First-principles data

r2SCAN run on Ti2NbIn (P4/mmm, No. 123) finished: density = 6.89 g/cm³, energy above competing phases = -19 meV/atom, cohesive energy = 4.75 eV/atom, states at Fermi level = 0.87 per eV per atom
r2SCAN run on Bi2AsS2 (C2/m) finished: hole mass in the heaviest direction = 0.50 mₑ, holes' distance to the next band at their edge = 0.34 eV, electrons' least distance to the next band, among the states near their edge = 0.07 eV, holes' least distance to the next band, among the states near their edge = 0.25 eV, mean hole mass within the layers in r2SCAN = 0.44 mₑ
r2SCAN run on BiSn2Te2 (R3m) finished: net magnetic moment = 0.00 μB per atom
r²SCAN+rVV10 run on NaMn2AuAs2 (I4mm, No. 107) finished: density = 5.95 g/cm³, energy above competing phases = 67 meV/atom, cohesive energy = 3.42 eV/atom
optB86b-vdW run on Bi2BrCl (C2/m) finished: net magnetic moment = 0.00 μB per atom
at 1064 nm, r²SCAN carried to HSE06's gap by Miller's rule run on Ga(NH3)F3 (Aem2, No. 39) finished: largest d for like polarisations at 1064 nm = 0.42 pm/V, powder's d at 1064 nm = 0.34 pm/V, phase-matched d²/n³ at 1064 nm = 0.00 pm²/V², phase-matched effective d at 1064 nm in the best direction = 0.00 pm/V
r²SCAN+D4 run on uranium trioxide (UO3) (P63/mmc, No. 194) finished: density = 9.35 g/cm³, energy above competing phases = 47 meV/atom [measured: UO3 (phase not stated): density = 7.29 g/cm³ (288 to 298 K)]
r2SCAN run on Zr6PtBi2 (P-62m, No. 189) finished: phonon-limited resistivity at 300 K along the best direction = 22.10 μΩ cm, ratio of the highest to the lowest resistivity by direction = 6.38, phonon-limited resistivity at 77 K by Ziman's formula in r2SCAN = 9.05 μΩ cm, rise of the phonon-limited resistivity with temperature at 300 K in r2SCAN = 0.35 % per K, Drude lifetime of the electrons at 300 K in r2SCAN = 9.5 fs, plasma energy in r2SCAN = 3.19 eV